DFT results

Task: estimate the r2SCAN+rVV10 result for a C atom (in C6H18N3Ti; bonded to 3 H and N; one of 6 alike) of the adsorbed product of the step O-H* + Ti(NMe2)4 → O-Ti(NMe2)3* + HNMe2 on hydroxylated hexagonal La<sub>2</sub>O<sub>3</sub>(0001) (10.0 OH/nm²) (coverage 0.83 per nm²) (remark: one of several forms of this termination; the surface is metastable, as it has a lower form; the product may have lower forms).
Answer: smallest bond length d(C–H) 1.09 Å, max. C-H bond distance 1.11 Å, C–N bond length 1.45 Å and vertical position with respect to the top non-H surface atom prior to adsorption 2.5 Å

Task: estimate the r2SCAN+rVV10 result for a C atom (in C12H33HfN4; bonded to 3 H and N; C-N 1.46 Å; one of 3 alike) of reacted Hf(NEtMe)4 (turned into C12H33HfN4 (with H from the slab, on O)) on hydroxylated bixbyite In2O3(111), with 3.4 bridging OH per nm² (coverage 0.56 per nm²) (remark: other products may be lower).
Answer: smallest bond length d(C–H) 1.09 Å, max. C-H bond distance 1.10 Å and vertical position with respect to the top non-H surface atom prior to adsorption 2.5 Å

Task: estimate the r2SCAN+rVV10 result for a C atom (bonded to 3 H and N; one of 3 alike) of intact adsorbed NMe3 on bare monoclinic HfO2(-111) (coverage 0.76 per nm²).
Answer: smallest bond length d(C–H) 1.09 Å, max. C-H bond distance 1.10 Å, C–N bond length 1.48 Å and vertical position with respect to the top non-H surface atom prior to adsorption 1.7 Å

Task: estimate the r2SCAN+rVV10 result for a C atom (bonded to 3 H and Si, and to Al of the surface) of intact adsorbed SiMe3(NMe2) on (0001)-oriented AlN with three-quarters of a monolayer of fluorine atoms, referenced to the topmost aluminum layer (coverage 1.00 per nm²) (remark: the slab has an unscreened polarization field; a bond of the surface opens).
Answer: smallest bond length d(C–H) 1.09 Å, max. C-H bond distance 1.10 Å, C–Si bond length 1.88 Å, length of the C-Al bond to the substrate 2.29 Å and vertical position with respect to the top non-H surface atom prior to adsorption 0.4 Å